DFT results

With HISS, we obtain for the (100) surface of InAl2NP2 [I-4m2] (3.7 Å film) a calculated minimum direct band gap of 1.986 eV.
With HSEsol, we obtain for a (100) slab of tetragonal AgCuAl2Te4 [I-42m] (9.1 Å thick film) a calculated minimum direct band gap of 1.461 eV.
With HSE, we obtain for a (110) slab of orthorhombic YSc2InN4 [Imma] (4.6 Å thick film) a calculated minimum direct band gap of 2.085 eV.
Calculations on a 2D form of monoclinic Y2OBr2 [C2/m] (1-layer-thick film) with HSE06+D3(BJ) yield a calculated minimum direct band gap of 0.601 eV.
With r²SCAN, we obtain for monoclinic LaCO [C2/m] a calculated minimum direct band gap of 3.392 eV.
With WC, we obtain for monoclinic Pb3CdSnTe5 [Cm] a calculated minimum direct band gap of 0.592 eV.
With mTASK, we obtain for a (11-20) slab of hexagonal PbSe [P63/mmc] (4.2 Å thick film) a calculated minimum direct band gap of 2.638 eV. In experiments on bulk PbSe (rocksalt, Fm-3m), the smallest direct gap is 0.29 eV (300 K, direct).
Calculations on a (010) slab of orthorhombic Ba3SiI2 [Fddd] (3.5 Å thick film) with r²SCAN yield a calculated minimum direct band gap of 0.796 eV.
With HISS+SOC, we obtain for the (101) surface of HfO2 [P42/nmc] (5.8 Å film) a calculated minimum direct band gap of 6.989 eV. In experiments on bulk HfO2 (phase not stated), the smallest direct gap is 5.9 eV.
Calculations on a (100) slab of tetragonal InGaAl2P4 [I-42m] (5.6 Å thick film) with HSE yield a calculated minimum direct band gap of 1.793 eV.
Calculations on a (100) slab of orthorhombic Cd3SSeTe [Imm2] (8.7 Å thick film) with HSE06@PBE yield a calculated minimum direct band gap of 1.883 eV.
Calculations on a (010) slab of monoclinic SrCF [C2/m] (4.1 Å thick film) with HSE yield a calculated minimum direct band gap of 4.705 eV.
Calculations on a 2D form of monoclinic Hf3Se4Te2 [C2/m] (2L) with r2SCAN+D3(BJ) yield a calculated minimum direct band gap of 0.509 eV.
Calculations on a (10-11) slab of trigonal Ca3N2 [P-3m1] (8.9 Å thick film) with HSE yield a calculated minimum direct band gap of 1.668 eV. Experimentally, bulk Ca3N2 (α, anti-bixbyite, Ia-3) has a band gap of 1.55 eV.
Calculations on the (010) surface of HgSbTeI [Cm] (4.2 Å film) with revTPSS yield a calculated minimum direct band gap of 1.948 eV.
With HSE, we obtain for Rb2HfCl6 [R-3] a calculated minimum direct band gap of 5.437 eV.
Calculations on orthorhombic Cd4HgSSe4 [Imm2] with GGA-PBEsol yield a calculated minimum direct band gap of 0.231 eV.
Calculations on a (100) slab of tetragonal RbCaCl3 [I4/mcm] (11.0 Å thick film) with HSE yield a calculated minimum direct band gap of 6.088 eV.
Calculations on a (110) slab of monoclinic Nb2RuTe4 [C2/m] (10.6 Å thick film) with HISS (remark: doubtful) yield a calculated minimum direct band gap of 0.741 eV.
With HSE, we obtain for a (11-20) slab of rhombohedral YInSe3 [R3c] (3.5 Å thick film) a calculated minimum direct band gap of 1.714 eV.
Calculations on a sheet of NbSe2Br2 [C2/m] (1 layer) with HSE06+D3 yield a calculated minimum direct band gap of 2.172 eV.
With HSE, we obtain for a (11-20) slab of trigonal BaCaAu2As2 [P-3m1] (4.5 Å thick film) a calculated minimum direct band gap of 1.323 eV.
With r²SCAN, we obtain for a (100) slab of tetragonal Zr2PtSi2 [P4/mbm] (6.3 Å thick film) a calculated minimum direct band gap of 0.390 eV.
With vdW-DF-cx, we obtain for the (001) surface of ScAgSe2 [P212121] (6.5 Å film) a calculated minimum direct band gap of 2.053 eV.